First-principles data

At the GGA-PBEsol level, Y$_{2}$CuSi$_{3}$ [Imm2] shows an atomic volume of 18.2 Å^3/atom. At the r2SCAN, from the Fermi surface level, L12 MnPt3 [Pm-3m] shows an average Drude plasma frequency of 6.19 eV. At the r²SCAN level, Na$_{2}$Ca$_{5}$I$_{12}$ [C2/m] shows a calculated minimum direct energy gap of 4.01 eV. According to r2SCAN+rVV10, BaMg4Ge2 [P42/mnm] has a formation energy of -0.39 eV per atom. According to r2SCAN+rVV10, NaHgI [P4/nmm] has a magnetic moment per atom of 0.00 μB per atom. At the r2SCAN, of the electrons alone level, Rb$_{8}$Hf$_{4}$AsF$_{21}$ [P3m1] shows an index of refraction of 1.607 and a refractive index anisotropy (Δn) of 0.258. At the PBEsol, quasi-harmonic to first order level, Pr2BiN [P4/nmm] shows an average linear thermal expansion coefficient from 300 to 1000 K calculated with PBEsol of 9.8 ppm/°C, a direction-averaged linear CTE at 300 K from PBEsol of 9.4 ppm/°C and a PBEsol Grüneisen parameter γ at 300 K of 1.22. At the r2SCAN+rVV10, from the Fermi surface level, Lu$_{2}$IrSi$_{3}$ [P6/mmm] shows an average Drude plasma frequency of 3.77 eV.